Computed values

When ZrTaVCo3Sn2Bi (space group Cm, monoclinic) is calculated with r²SCAN, the bulk modulus B_0 is 152 GPa.
We ran r²SCAN on Cs2Ca2(SO4)3 (space group P213, cubic) and found that its bulk modulus B_0 is 37 GPa.
When LiBeSb (space group P4/nmm, tetragonal) is calculated with r²SCAN, the bulk modulus B_0 is 43 GPa.
When FeInGaO4 (space group P2/m, monoclinic) is calculated with r2SCAN+U, the bulk modulus B_0 is 172 GPa.
We ran r²SCAN on BaFe3CuAs3 (space group Pccm, orthorhombic) and found that its bulk modulus B_0 is 69 GPa.
We ran r2SCAN+U on ZnWO4 (space group Cmcm, orthorhombic) and found that its bulk modulus B_0 is 67 GPa. Experiment gives ZnWO4 (wolframite, P2/c) a bulk modulus of 145 GPa.
When YZrPt2 (space group Amm2, orthorhombic) is calculated with r²SCAN, the bulk modulus B_0 is 140 GPa.
When Mo3Au2N2 (space group P-3m1) is calculated with r²SCAN, the bulk modulus B_0 is 252 GPa.
When HfRu3C (space group Pm-3m, cubic) is calculated with r²SCAN, the bulk modulus B_0 is 285 GPa.
When Ni5Fe4S4 (space group I4/m, tetragonal) is calculated with r²SCAN, the bulk modulus B_0 is 72 GPa.
We ran r²SCAN on Ta5C4H (space group I4/m, tetragonal) and found that its bulk modulus B_0 is 305 GPa.
We ran r2SCAN+rVV10 on FrGaTe2 (space group I4/mcm, tetragonal) and found that its bulk modulus B_0 is 21 GPa.
When ScTa2AlB4 (space group P63/mmc) is calculated with r²SCAN, the bulk modulus B_0 is 215 GPa.
We ran r2SCAN+U on Ni16MnSi7O32 (space group P-42m, tetragonal) and found that its bulk modulus B_0 is 220 GPa.
When Ba7Zr(BO3)6 (space group R-3, rhombohedral) is calculated with r2SCAN+rVV10, the bulk modulus B_0 is 68 GPa.
We ran r²SCAN on Na2GeTeO6 (space group R3, rhombohedral) and found that its bulk modulus B_0 is 94 GPa.
We ran r²SCAN on Ba3MgO4 (space group R-3c, rhombohedral) and found that its bulk modulus B_0 is 75 GPa.
We ran r²SCAN on Zn2AlSiPSe4 (space group C222, orthorhombic) and found that its bulk modulus B_0 is 56 GPa.
When ZnUO4 (space group R-3m, rhombohedral) is calculated with PBEsol, the bulk modulus B_0 is 144 GPa.
We ran r²SCAN on Ir3CuAl4 (space group Im-3m) and found that its bulk modulus B_0 is 221 GPa.
When Pt2AlGe (space group Pmc21, orthorhombic) is calculated with r²SCAN, the bulk modulus B_0 is 166 GPa.
When TiPtGa (space group P63/mmc) is calculated with r²SCAN, the bulk modulus B_0 is 170 GPa.
We ran r²SCAN on ZrGa4 (space group P4/mmm, tetragonal) and found that its bulk modulus B_0 is 94 GPa.
When Pd2SbTe6 (space group R-3, rhombohedral) is calculated with r2SCAN+rVV10, the bulk modulus B_0 is 61 GPa.